HSE06 on r2SCAN+rVV10 geometries run on a free-standing (100) film of 4 cation layers cut from polar orthorhombic (Pca21) Hf0.5Zr0.5O2, polar axis c, Hf and Zr in alternate planes, with 2 × (O replaced by 2 F) on each face per 26 Å² cell (remark: not checked against measurements; the bare film is only metastable) finished: E(products) − E(reactants) per O replaced by 2 F when the clean slab reacts with HF and liberates H₂O = -1.990 eV, ionisation energy change ΔIE from the bare film (bulk band-edge reference, two-face average) = 1.74 eV
r2SCAN on r2SCAN+rVV10 geometries run on a free-standing (101) film of 8 cation layers cut from polar orthorhombic (Pca21) ZrO2, polar axis c, in-plane lattice relaxed, with areas as cut, with 1 × (OH⁻ added on the positive face and H⁺ added on the negative face) per 37 Å² cell (remark: not checked against measurements; rough, as the bare film leaves this phase) finished: total-energy change per pair of compensating surface charges, relative to the bare film, with H₂O consumed (negative if favored) = -2.323 eV